Simulation summary

Q: What does r²SCAN+rVV10 give for dicobalt hexacarbonyl tert-butylacetylene adsorbed on a free monolayer of WSe2 (intact molecule, surface coverage 0.66 nm^-2)?
A: The Bader net charge on the adsorbed molecule or its fragments is -0.06 e and the ΔE<sub>vac</sub> on adsorption is 0.17 eV.

Task: estimate the rev-vdW-DF2 result for Ti(NH<sub>2</sub>)(HI)(ads) on TiN(100) with N/Ti termination (remark: some starts fell apart, so it may be short-lived).
Answer: net adsorbate charge (Bader partitioning of the electron density) 0.06 e, adsorption-induced work function change at a coverage of one adsorbate per 1.07 nm² 0.44 eV and maximum harmonic vibrational wavenumber of the adsorbate 3439 1/cm

Task: estimate the rev-vdW-DF2 result for Ru(CH2CHCHCH) adsorbed on Ru(10-15).
Answer: net adsorbate charge (Bader partitioning of the electron density) -0.42 e, adsorption-induced work function change at a coverage of one adsorbate per 1.35 nm² -0.32 eV and maximum harmonic vibrational wavenumber of the adsorbate 3067 1/cm

Task: estimate the rev-vdW-DF2 result for CH<sub>3</sub>C(CH<sub>2</sub>)CH<sub>2</sub> adsorbed at the Ru/Si-terminated (110) face of CsCl-type RuSi.
Answer: net adsorbate charge (Bader partitioning of the electron density) -0.18 e, adsorption-induced work function change at a coverage of one adsorbate per 0.97 nm² -0.75 eV and maximum harmonic vibrational wavenumber of the adsorbate 3077 1/cm

Q: What does rev-vdW-DF2 give for CH2N adsorbed on Mo/N-terminated β-Mo2N(001)?
A: The net adsorbate charge (Bader partitioning of the electron density) is -1.03 e, the adsorption-induced work function change at a coverage of one adsorbate per 1.08 nm² is -0.07 eV and the maximum harmonic vibrational wavenumber of the adsorbate is 3039 1/cm.

Task: estimate the r²SCAN+rVV10 result for WOF<sub>4</sub> adsorbed on the hydroxylated α-Al<sub>2</sub>O<sub>3</sub> (0001) surface (15.3 bridging OH nm⁻²) (intact molecule, surface coverage 0.73 nm^-2).
Answer: Bader net charge on the adsorbed molecule or its fragments -0.13 e and ΔE<sub>vac</sub> on adsorption 0.82 eV

Task: estimate the r²SCAN+rVV10 result for SiMe3(NMe2) adsorbed on bare Cu(100) (coverage 0.99 per nm², intact).
Answer: Bader net charge on the adsorbed molecule or its fragments -0.01 e and change in work function on adsorption (ΔΦ) -1.22 eV

Q: What does rev-vdW-DF2 give for adsorbed cyclic C(C)CCHCHCH on the Al<sub>3</sub>Sc(111) surface exposing both Al and Sc?
A: The net adsorbate charge (Bader partitioning of the electron density) is -3.07 e, the adsorption-induced work function change at a coverage of one adsorbate per 1.16 nm² is -0.10 eV and the maximum harmonic vibrational wavenumber of the adsorbate is 3126 1/cm.

Task: estimate the r²SCAN+rVV10 result for Mn(MeCp)(CO)3 adsorbed on α-cristobalite SiO2(101) with 4.9 single silanols per nm² (intact molecule, surface coverage 0.61 nm^-2).
Answer: Bader net charge on the adsorbed molecule or its fragments 0.00 e and ΔE<sub>vac</sub> on adsorption 0.05 eV

Task: estimate the rev-vdW-DF2 result for CH3C(C)NCHCHN adsorbed on Al/Ni-terminated NiAl(110).
Answer: net adsorbate charge (Bader partitioning of the electron density) -2.56 e, adsorption-induced work function change at a coverage of one adsorbate per 0.94 nm² -0.90 eV and maximum harmonic vibrational wavenumber of the adsorbate 3051 1/cm

Task: estimate the r²SCAN+rVV10 result for Ti(OMe)4 adsorbed on β-Si3N4(0001) with 6.0 NH2 and 6.0 NH per nm² (coverage 0.67 per nm², intact).
Answer: Bader net charge on the adsorbed molecule or its fragments -0.09 e and ΔE<sub>vac</sub> on adsorption 0.25 eV

Q: What does r²SCAN+rVV10 give for BuPO3H2 adsorbed on Si(100)-(2×1), with one OH and one H on each dimer, and every OH on the same side of the row (intact molecule, surface coverage 0.42 nm^-2)?
A: The Bader net charge on the adsorbed molecule or its fragments is -0.01 e and the ΔE<sub>vac</sub> on adsorption is -0.03 eV.

Q: What does rev-vdW-DF2 give for Cp adsorbed on Rh(111) precovered with 4.0 CO per nm² (1.01 nm² cell)?
A: The net adsorbate charge (Bader partitioning of the electron density) is 0.04 e, the ΔΦ<sub>ads</sub> is -0.83 eV and the maximum harmonic vibrational wavenumber of the adsorbate is 3108 1/cm.

Q: What does rev-vdW-DF2 give for Ti(CH3)CpCl2 adsorbed on Al-terminated γ-TiAl(110)?
A: The net adsorbate charge (Bader partitioning of the electron density) is -1.84 e, the adsorption-induced work function change at a coverage of one adsorbate per 1.37 nm² is -0.07 eV and the maximum harmonic vibrational wavenumber of the adsorbate is 3144 1/cm.

Task: estimate the rev-vdW-DF2 result for H adatom on Si-terminated NbSi<sub>2</sub>(10-12).
Answer: net adsorbate charge (Bader partitioning of the electron density) -0.59 e, adsorption-induced work function change at a coverage of one adsorbate per 1.53 nm² -0.07 eV and maximum harmonic vibrational wavenumber of the adsorbate 1453 1/cm

Task: estimate the rev-vdW-DF2 result for Ir(211) with adsorbed CH<sub>3</sub>CH<sub>2</sub>C.
Answer: net adsorbate charge (Bader partitioning of the electron density) -0.25 e, adsorption-induced work function change at a coverage of one adsorbate per 1.09 nm² -0.43 eV and maximum harmonic vibrational wavenumber of the adsorbate 3017 1/cm